An added Cl atom (bonded to 1 Ge at 2.11 Å; 0.9 Å into the amorphous HfO2 from the interface) at a Ge dangling bond (backed by two Ge and one O) with added Cl (charge 0; 0.1 Å into the amorphous HfO2 from the interface) in a stack of HfO2 on Ge(001) was studied in r2SCAN ΔSCF on HSE06 geometries (remark: atoms' shifts narrowly missed their lab check; one small model of the interface), where its Cl 2p3/2 peak position in binding energy (zero at the Ge VBM, one-point experimental calibration) equals 198.55 eV. Within B3LYP-D4/C-PCM, the second transition state in the aqueous cleavage of the Ge-O bond of Ge(GeH3)2(OH)-OGeH3 (a cluster model of germanium's native oxide) by H2O2 (keeping its O-O bond) (3 further explicit waters, etchant at 1 mol/L, associative path; at this point: H transfer) is found to have a Ge–O_LG distance (LG: leaving group) of 1.928 Å and an abs(ν_imag) of 588 cm⁻¹. The O atom (of those within 4 Å) whose 1s level changes most at an O vacancy holding one H (charge +1) in non-crystalline In–Ga–Zn oxide with [In]:[Ga]:[Zn] = 3:1:1 was studied in r²SCAN (remark: such values missed their lab check; a learned potential made the glass; some sites include a lasting rearrangement of the glass), where its mean magnitude of the ¹⁷O quadrupolar coupling constant C_Q over 24 sites equals 3.32 MHz, its lowest absolute value of C_Q(¹⁷O) across 24 sites equals 1.23 MHz, its maximum absolute nuclear quadrupole coupling constant C_Q of oxygen-17 among 24 sites equals 5.47 MHz, its site-to-site variation in the absolute ¹⁷O quadrupole coupling constant C_Q (1σ, 24 sites) equals 1.31 MHz, its average absolute ¹⁷O quadrupole coupling constant C_Q for the 5 sites where O is bonded to 2 In and 2 Zn equals 3.07 MHz and its magnitude of the ¹⁷O quadrupole coupling constant C_Q (e²qQ/h), mean of 3 sites bonded to 3 In equals 4.48 MHz. the reaction Cu(hfac)(cod)* + O* → Cu(hfac)* + cyclo[CH(O)CH2CH2CHCHCH2CH2CH]* on Cu(111) (cod: 1,5-cyclooctadiene, hfac: hexafluoroacetylacetonate) was studied in RPBE//rev-vdW-DF2 (remark: this method puts whole depositions too far uphill), where its reaction energy relative to isolated adsorbed species, without coadsorbate interactions equals -0.13 eV. RuSi in Pm-3m (in biaxial tension in (110), equal strains in the plane, free along its normal) was studied in r²SCAN (remark: run without spin, though a magnetic state lies lower at the highest stress; past the first instability in r2SCAN), where its normal stress σ along the in-plane [001] direction at the highest point of the stress-strain curve (σ > 0 in tension) equals 28.2 GPa, its tension-positive in-plane direct stress at right angles to [001] at the highest stress reached equals 22.8 GPa, its shortest interatomic distance d(Ru–Si) at the highest stress for pairs that were neighbours before straining equals 2.47 Å, its largest separation of initially neighbouring ruthenium and silicon atoms at the highest stress reached equals 2.83 Å, its d_min(Ru–Ru) at peak stress (neighbor pairs of the unstrained lattice) equals 2.96 Å and its maximum Ru-Ru distance at maximum stress among pairs that are neighbors at zero strain equals 3.26 Å. Within one-shot HSE06 on r2SCAN+rVV10 orbitals and geometries, an isolated slab of 6 cation layers cleaved from bulk rutile TiO₂ (P42/mnm) along the (110) plane (2×1 cell, bare, doped with 2 Sc for Ti and 1 O vacancy per 38 Å² cell, dopants in the middle layers) (remark: not checked against measurements) is found to have a solution energy (taking up bixbyite Sc2O3 and giving off rutile TiO2) of 1.023 eV per Sc. Within r2SCAN on HSE06 geometries, a substitutional gold atom in C in Fd3̄m (charge +2, spin 1/2, about C3v symmetry, nucleus: C with 4 C at 1.52 to 1.54 Å, 5.46 Å from the atom with the most spin, mean of 3 alike) (remark: in a test radical the isotropic part was over 25% off the all-electron value) is found to have a ¹³C Fermi contact term a of 9.43 MHz and a dipolar ¹³C hyperfine coupling constant T (A∥ = a_iso + 2T) of 1.42 MHz. solid Mg(tmeda)(hfac)2 (molecular crystal, space group C2/c, 2 formula units per primitive cell) was studied in rev-vdW-DF2 (remark: this method missed its lab check on differences between like compounds; probably too high, as the crystal has no thermal expansion or disorder), where its Δ_subS at 298 K and 1 bar equals 263 J/(mol K). Within r²SCAN, a Ga atom (bonded to 4 O; 3.42 Å from the defect) at interstitial H (charge -1; as H on metal; nearest metals In at 1.9 Å, Ga at 1.9 Å, Zn at 2.0 Å, Ga at 3.1 Å and Ga at 3.3 Å) in non-crystalline In–Ga–Zn oxide with [In]:[Ga]:[Zn] = 1:3:2 (remark: not checked against measurements; a learned potential made the glass; usually not the lowest form at this charge; without the cell's charged background, about 0.2 eV higher per unit of positive charge; with the core hole its sign may differ) is found to have an initial-state chemical shift of the Ga 1s binding energy from its mean in the defect-free film of -0.18 eV and a Ga 1s binding energy shift in the initial-state approximation, relative to the same atom without the defect of -0.21 eV. orthorhombic Pmc2₁ MgZnO₂ with Mo at 1.3×10²¹ cm⁻³ on 6.25% of Mg sites (ordered alloy, periodic array of neutral dopants, at the undoped r2SCAN lattice, site symmetry 1, no spin-orbit coupling) was studied in LAK on r2SCAN geometries (remark: not checked against measurements; another form is close in energy, and other methods may prefer it), where its CBM weight on Mo equals 23 % and its difference in conduction band edge energy between spin channels (minority minus majority) equals -0.107 eV. Interstitial molybdenum in GaN (charge +3, spin 3/2, about Cs symmetry, nucleus: Ga with 4 N at 1.91 to 2.02 Å, 2.81 Å from the atom with the most spin) was studied in r2SCAN on HSE06 geometries (remark: the isotropic part lacks core polarization; in a test radical the isotropic part was over 25% off the all-electron value), where its gallium-69 contact hyperfine constant equals 8.03 MHz and its dipolar hyperfine coupling T(⁶⁹Ga) (A∥ = A_iso + 2T) equals -0.36 MHz. An H atom (neighbours Ga at 1.64 Å (which has 3 O), Ga at 1.79 Å (4 O); nearest O at 2.49 and 2.70 Å) at an O vacancy holding one H (charge +1; as H on metal; the missing O was bonded to 1 In and 2 Ga; nearest metals Ga at 1.7 Å, Ga at 1.8 Å, In at 2.6 Å, Ga at 3.3 Å and In at 3.7 Å) in amorphous indium-gallium oxide (1:5 In:Ga) was studied in r²SCAN (remark: such values missed their lab check, which had only other elements; a learned potential made the glass), where its nuclear quadrupole coupling constant C_Q of ²H equals 0.100 MHz and its ηQ equals 0.02. Within optB88-vdW//rev-vdW-DF2, the reaction Al(CH3CH(CH2)CH3)3(g) + Ru(chd)(CO)3(g) → RuAl(s) + chd(g) + 3 CH3C(CH2)CH3(g) + 3 CO(g) + 3/2 H2(g) (chd: 1,3-cyclohexadiene) (remark: this method missed its lab check, putting depositions too far uphill) is found to have an electronic reaction energy ΔEr of 3.63 eV, a free energy change of the reaction at 200 °C, 1 bar of each gas of -1.54 eV, a free energy change of the reaction at 300 °C, 1 bar of each gas of -2.48 eV and a free energy change of the reaction at 400 °C, 1 bar of each gas of -3.42 eV. Within binary-encounter-Bethe (BEB) theory on G0W0 levels//ωB97X-D3(BJ), gaseous RuMeF3 (name: trifluoro(methyl)ruthenium) (remark: not checked against measurements; a ground state's spin is unsure) is found to have a maximum total ionisation cross section by electron impact of 11.8 Å² and an E(σ_max) for electron-impact ionization of 98 eV. A substrate-free layer, 2.27 nm thick, parallel to the (110) plane of MoSi₂ in I4/mmm (10 atomic layers, 300 K, current along [1-10]) was studied in RPBE on rescaled r2SCAN geometries (remark: not checked against measurements), where its ballistic Landauer conductance per unit width at μ − EF = -0.2 eV equals 5.00 G₀/nm, its ballistic Landauer conductance per unit width at μ − EF = -0.1 eV equals 4.68 G₀/nm, its ballistic Landauer conductance per unit width at μ − EF = +0.1 eV equals 10.1 G₀/nm and its ballistic Landauer conductance per unit width at μ − EF = +0.2 eV equals 9.86 G₀/nm. Within HSE06 on r2SCAN geometries, an O atom (bonded to 3 In; 2.20 Å from the defect) at an O vacancy (charge +2; the missing O was bonded to 3 In and 1 Ga; nearest metals In at 2.2 Å, Ga at 2.2 Å, In at 2.3 Å, In at 2.5 Å and In at 3.3 Å) in amorphous indium-gallium oxide (3:1 In:Ga) (remark: such values missed their lab check; a learned potential made the glass; the structure isn't a minimum in HSE06) is found to have an electric quadrupole coupling constant C_Q of the O-17 nucleus of 3.68 MHz. Within DD-r2SCAN, a substitutional indium atom next to a substitutional nitrogen atom in Ge (in its lowest form at each charge) is found to have a relaxation volume at charge -1, Fermi level at the top of the valence band of -11.2 Å3, a defect relaxation volume in charge state -1 at EF = E_CBM of -19.0 Å3, a gradient of formation energy against tensile biaxial strain, (001) plane, charge -1, p-type limit (EF at VBM) of 67 meV/%, a lowest slope of formation energy vs. tensile strain among defect orientations, uniaxial stress along [110], charge -1, Fermi level at the valence band maximum of 26 meV/% and a formation energy change per unit tensile strain under [110] uniaxial stress, highest value over orientations, q = -1, EF at the valence band maximum of 40 meV/%. Within GGA-PBEsol, the band of the antisymmetric N-H stretch of weakly hydrogen-bonded NH2 bonded to Hf and Si (the lower in wavenumber of 2 such; one mode per cell) at the reacting site before the step N-HfCl(NH2)2* + NH3 → N-Hf(NH2)3* + HCl (earlier: HfCl4 binds at N-H and loses Cl as HCl, then NH3 replaces the grafted group's Cl with NH2, releasing HCl (twice)) on β-Si3N4(0001) with 6.0 NH2 and 6.0 NH per nm² (1.5 nm² cell) (remark: not checked against measurements) is found to have an IR band intensity per simulation cell (electric field along the surface normal) of 19 km/mol. a short-circuited metal-insulator-metal stack (metal: W(110), insulator: wurtzite Al₀.₆₇Sc₀.₃₃N(0001)) (8 cation planes thick, ordered alloy with zigzag chains of the rarer cation, bcc W strained to fit the film, abrupt single-domain model, with 1/3 N removed for each outermost cation at its top interface, polarized toward the top interface, at the interface that the polarization points away from) was studied in r2SCAN+rVV10 (remark: not checked against measurements), where its d_int (last cation plane of the film to first plane of the electrode) equals 2.57 Å, its intralayer buckling of the electrode's 1st layer equals 0.26 Å, its Bader charge per unit area of the electrode half nearer the interface equals 3.26 e/nm², its average Bader charge of the film's outermost N atoms equals -2.01 e and its maximum vertical offset Δz of the film's N from its outermost cations (positive toward the electrode) equals 0.91 Å. A surface Ni atom (bonded to 5 Si, and to Ta of the adsorbate; level with the adsorbate-free surface's top heavy atom) beside reacted Ta(NMe2)5 (split into C8H24N4Ta (on Ni and Si) and C2H6N (on Ni and Si)) on bare NiSi (010) substrate (Pnma axes, b < a, c) (coverage 0.44 per nm²) was studied in RPBE ΔSCF on r2SCAN+rVV10 geometries (remark: its lab check passed, but had no case like this; the thin slab distorts; the surface is metastable, as it has a lower form; other products may be lower), where its Ni 2p3/2 core-level shift with respect to the substrate line equals -0.38 eV. Within optB88-vdW//rev-vdW-DF2, AlH(CH3) adsorbed on Al-terminated γ-TiAl(110) precovered with 3.7 CH3CH(CH3)O per nm² (1.37 nm² cell) (remark: the same calculation in rev-vdW-DF2 missed its lab check on clean surfaces; the layer rearranges into a higher form than its reference, and a lower one may exist; the search may have missed a lower arrangement of the layer) is found to have a formation energy relative to Al(s) and CH₄(g) of -0.91 eV and a change in adsorption energy relative to the clean surface (positive = weaker binding) of -0.51 eV. A substitutional tin atom next to a substitutional zinc atom in Si (in its lowest form at each charge) was studied in HSE (remark: the spin is unsure), where its ε(0/-1) − E_VBM at ΔV/V = -1.5% (hydrostatic) equals 0.472 eV, its ε(0/-1) − E_VBM at ΔV/V = +1.5% (hydrostatic) equals 0.467 eV, its Ev-referenced 0/-1 charge-state transition energy at -2% biaxial strain in the (001) plane, most favourable orientation equals 0.507 eV, its Ev-referenced 0/-1 charge-state transition energy at +2% biaxial strain in the (001) plane, most favourable orientation equals 0.368 eV, its Fermi level above EV at which the stable charge state changes between 0 and -1, for the lowest-energy defect orientation at -1% strain under uniaxial stress along [110] equals 0.466 eV and its Fermi level above EV at which the stable charge state changes between 0 and -1, for the lowest-energy defect orientation at +1% strain under uniaxial stress along [110] equals 0.454 eV. Within r²SCAN, a Zn atom (neighbours O at 1.97, 1.97, 1.99 and 2.04 Å; nearest metal Zn at 2.93 Å; 4.66 Å from the defect) at an O vacancy with one H 2.1 Å away (charge 0; as H on metal; the missing O was bonded to 4 Zn; the metals nearest to the vacant site are Zn at 1.9 Å, Zn at 2.0 Å, Zn at 2.1 Å, Zn at 2.4 Å and Zn at 2.7 Å) in amorphous indium-zinc oxide (1:5 In:Zn) (remark: a learned potential made the glass; it may ionize in a larger cell; this form is never the stable one in HSE06) is found to have an atomic s spin population ρs in the PAW sphere of 0.004 electrons, a p-orbital spin population in the atom's PAW sphere of 0.002 electrons and a d-orbital spin population in the atom's PAW sphere of 0.000 electrons. A scandium dopant on a hafnium site in ferroelectric orthorhombic HfO₂ (charge +1, spin 1, about C1 symmetry, nucleus: Hf with 7 O at 2.02 to 2.25 Å, 2.25 Å from the atom with the most spin) was studied in DD-PBE0 on HSE06 geometries (remark: a lower, rearranged state exists; the electron may be partly the host's own; the isotropic part lacks core polarization), where its isotropic hyperfine coupling constant of ¹⁷⁷Hf equals -7.33 MHz and its ¹⁷⁷Hf anisotropic hyperfine parameter b (A∥ = a + 2b) equals 0.37 MHz.